First-principles data

Within LAK on r2SCAN geometries, an O atom (neighbours Ga at 1.88 Å (which has 4 O), Ga at 1.90 Å (4 O), In at 2.12 Å (5 O); 2.72 Å from the defect) at an O vacancy (charge +1; the missing O was bonded to 2 In and 2 Ga; nearest metals In at 2.0 Å, Ga at 2.1 Å, Ga at 2.3 Å, In at 2.6 Å and Zn at 2.9 Å) in amorphous InGaZnO4 (remark: a learned potential made the glass; it may ionize in a larger cell; this form is never the stable one in HSE06) is found to have a s-orbital spin population in the atom's PAW sphere of 0.014 electrons and a p spin population ρ_p inside the atom's PAW sphere of 0.068 electrons.